formula & system & theory & remark & result \\
\hline
amorphous indium gallium zinc oxide with an atomic ratio of In:Ga:Zn = 4:1:1 & O atom (bonded to 2 In and 1 Ga; 2.10 Å from the defect) at interstitial H (charge -1; as a hydroxyl; nearest metals Zn at 2.4 Å, In at 2.7 Å, In at 3.1 Å, Ga at 3.1 Å and Ga at 3.2 Å) & DFT-r2SCAN & such values missed their lab check; a learned potential made the glass; it may ionize in a larger cell; metals trap two of the electrons, and in HSE06 such forms are almost never as stable as charge +1; includes a lasting rearrangement of the glass & oxygen-17 quadrupolar coupling C_Q 3.41 MHz; η (EFG) 0.30 \\
reaction Co(acac)2* → Co(CH3C(O)CHC(CH2)O)(acac)* + H* on Al/Co-terminated CoAl(110) & acac: acetylacetonate & RPBE//rev-vdW-DF2 & the program warned about an electronic state; the reactant is unbound in this method, so this means little & barrier height from the adsorbed reactant to the transition state 0.63 eV \\
Ru diffusion along the Σ5(210)[001] STGB in fcc Rh & - & DFT-r2SCAN & this method missed its lab check; not relaxed in its magnetic state & relative energy of the substitutional Ru–vacancy pair on Rh sites, referenced to the most stable Ru state there 1.18 eV \\
MgCp2 adsorbed on Si0.5Ge0.5(100), with OH on each dimer's Si and H on its Ge, on alternate sides of the row & coverage 0.82 per nm², intact & ωB97M-V//r2SCAN+rVV10 & not checked against measurements; one random arrangement of the alloy & adsorption energy, negative when adsorption is favourable -0.95 eV \\
perovskite CaTiO3 with 1 Sr for Ca and 1 Zr for Ti in 8 formula units & one quasi-random cell, stress-free, space group P1, pseudocubic axes a ≤ b ≤ c & DFT-PBEsol & not checked against measurements; the perovskite cell's tilts and polarity may come from its cation order & mean octahedron–anion–octahedron bond angle 153.8 degrees; largest departure of a unit-cell angle from 90° 1.0 degrees \\
single Ti adatom on Ti(0001) under 3% biaxial tensile strain & - & r2SCAN+rVV10 & this method missed its lab check on metal adatoms & adsorption energy relative to the free atom (negative = bound) -3.995 eV \\
hydroxyl-covered (0001) face of alpha-Al₂O₃ bearing 15.3 bridged OH groups per square nanometre & In atom (bonded to 6 O, and to O of the surface) of intact adsorbed In(acac)3, adsorbed at an areal density of 0.73/nm² & r2SCAN ΔSCF on r2SCAN+rVV10 geometries & its lab check passed, but had no case like this; its calibration, in a metal, may not carry over & BE(In 3d5/2) relative to E_vac of the surface prior to adsorption (single-line experimental calibration) 449.52 eV \\
clean Mo(110) & one impact of a neutral 5 eV Cl atom, at normal incidence, lateral offsets 0.87 Å from Mo at the top and 0.84 Å from Mo 2.1 Å down from the top, surface at 0 K & r2SCAN+rVV10 on r2SCAN geometries & not checked against measurements; one trajectory, not a mean & post-impact energy change, relaxed slab holding the Cl plus departed species at rest, referenced to the pristine slab plus free projectile -4.51 eV \\
Si₃N₄(0001) (beta phase) with surface concentrations of 6.0 × 10¹⁴ F/cm² and 6.0 × 10¹⁴ NH/cm² & etch step (*N)2SiF2 + Cl(g) → (*N)SiClF2 + *N• (Cl• breaking the Si-N back bond, from the Si side; once the site has reacted with 1 HF; the site also has a dative bond to *NH2), 1.50 nm² surface cell & rev-vdW-DF2//r2SCAN+rVV10 & r2SCAN+rVV10 missed its lab check on barriers; any barrier to the etchant's arrival is left out; semilocal DFT tends to lower or remove radicals' barriers; the gas has taken charge in one state, which semilocal DFT tends to put too low; the saddle covers only a later part of the step; the saddle may be that of another motion & activation barrier relative to the adsorbed state 0.45 eV; maximum energy climb along the reaction path, from any state to a later one 0.45 eV \\
bare (11-20)-oriented 4H-SiC & etch step CH2F2(g) → CH2 (on 1 Si) + 2 F (each on 1 Si) (CH2F2 breaking its C-F bond), 1.07 nm² surface cell & RPBE//r2SCAN+rVV10 & not checked against measurements; a lower path may exist; a spin crossing wasn't calculated; its electronic state is in doubt & activation barrier relative to the adsorbed state 0.43 eV; relative energy of the transition state, with the separated reactants as zero 0.47 eV; reverse activation barrier, E_a,rev 2.77 eV; maximum energy climb along the reaction path, from any state to a later one 0.47 eV \\
α-MoO₃(010) following HBr adsorption on the bare surface to θ = 1.5 nm⁻² & 1.29 nm² surface cell & r2SCAN+rVV10 & the slab may be too thin & vacuum-referenced VBM of the slab's upper half -7.72 eV; conduction band edge of the slab's upper half on the absolute (vacuum) scale -6.55 eV \\
P(CH₃)₂ adsorbed on Al/Cu-terminated η2-CuAl(001) (axes b < c < a) & - & r2SCAN+rVV10//rev-vdW-DF2 & the same calculation in rev-vdW-DF2 missed its lab check & formation energy relative to CH₄(g), PH₃(g) and H₂(g) -0.54 eV \\
indium zinc oxide (amorphous, 1 In per 3 Zn) & H on metal at an O vacancy holding one H (charge +1) & DFT-r2SCAN & such values missed their lab check, which had only other elements; a learned potential made the glass; some sites aren't minima in HSE06; some sites include a lasting rearrangement of the glass & mean ²H abs(C_Q), 8 sites bonded to 2 Zn 0.050 MHz \\
Zn/Ta-substituted CaTiO₃ in the perovskite structure (1 Ti-site Zn and 2 Ti-site Ta per 8 f.u.) & 0 K clamped monodomain response, lowest-energy atomic arrangement found, zero-stress geometry in P1, axes a_pc ≤ b_pc ≤ c_pc & r2SCAN+rVV10 with PBEsol's Born charges and ε∞ & this method missed its lab check; the cell is polar, so this may be a frozen ferroelectric's response; r2SCAN+rVV10 overestimates undoped CaTiO3's permittivity & mean static dielectric constant ε_0 123; zero-frequency relative permittivity along a 139; b-axis static dielectric constant 172; static relative permittivity along the c axis 58.5 \\
the gas-phase ligand exchange BBr(CH3)2 + Al(CH3)3 → B(CH3)3 + Al(CH3)2Br & - & transition-state theory with Eckart tunneling on PBE0-D3(BJ)//ωB97X-D3(BJ) & not checked against measurements; overstated, as the saddle lies below the reactants & log10(k_∞/cm³ molecule⁻¹ s⁻¹) at 100 °C -12.7; log10(k_∞/cm³ molecule⁻¹ s⁻¹) at 200 °C -13.2; log10(k_∞/cm³ molecule⁻¹ s⁻¹) at 300 °C -13.5; log10(k_∞/cm³ molecule⁻¹ s⁻¹) at 400 °C -13.7 \\
gaseous Hf(NMe2)3(OMe) & name: tris(dimethylamido)(methoxo)hafnium & binary-encounter-Bethe (BEB) theory on G0W0 levels//ωB97X-D3(BJ) & not checked against measurements & Maxwellian-averaged ionization rate coefficient at an electron temperature of 2 eV 1.5e-15 m³/s; Maxwellian-averaged ionization rate coefficient at an electron temperature of 3 eV 9.6e-15 m³/s; Maxwellian-averaged ionization rate coefficient at an electron temperature of 5 eV 5.5e-14 m³/s; Maxwellian-averaged ionization rate coefficient at an electron temperature of 10 eV 2.6e-13 m³/s \\